MgCuSn2Sb4 in I-4, No. 82; PET-OMAD-S (machine-learned potential); VRH shear modulus G: 10.51 GPa; Young's modulus E in the Hill approximation: 29.19 GPa; elastic stiffness c11: 51.67 GPa; elastic stiffness c12: 41.03 GPa; elastic stiffness c13: 38.85 GPa; elastic stiffness c33: 52.36 GPa